Q: What does GGA-PBEsol give for the (10-10) surface of ordered Sc0.5In0.5N [No. 166] (4.7 Å thin film)?
A: The WF is 3.72 eV.

Task: estimate the GGA-PBEsol result for a (111) film of MgAg3 (about 7 Å thick, with Ti for the outermost Mg).
Answer: WF 4.35 eV

Q: What does GGA-PBE give for the (11-20) surface of HfTiSi2 [R-3m] (7.6 Å film)?
A: The WF is 4.30 eV.

Task: estimate the GGA-PBEsol result for the (11-20) surface of AlB2 [No. 191] (9.0 Å thin film).
Answer: WF 4.85 eV

Task: estimate the revPBE result for neutral V_W (site 2 of 2) in a sheet of MoS6W2 (periodic cell with 27 atoms).
Answer: WF 5.40 eV

Q: What does GGA-PBEsol give for the (100) surface of ordered MnSi0.5Ge0.5 [No. 4] (4.6 Å thin film)?
A: The WF is 4.48 eV.

Task: estimate the DFT-LDA result for the (001) surface of Ba2IrO4 [I4/mmm] (6.5 Å film).
Answer: WF 2.37 eV

Task: estimate the GGA-PBEsol result for the (001) surface of AuCu2Sn [No. 63] (8.8 Å thin film).
Answer: WF 4.64 eV

Q: What does GGA-PBE give for the (110) surface of HfZrN2 [P4/mmm] (9.1 Å film)?
A: The WF is 2.17 eV.

Task: estimate the GGA-PBEsol result for the (100) surface of BiIn [No. 129] (9.8 Å thin film).
Answer: WF 4.01 eV

Q: What does GGA-PBE give for the (110) surface of L10 FeNi [P4/mmm] (5.2 Å film)?
A: The WF is 4.64 eV.

Q: What does GGA-PBE give for a neutral Se-on-Nb antisite in a sheet of NbSe2 (36-atom cell)?
A: The WF is 5.04 eV.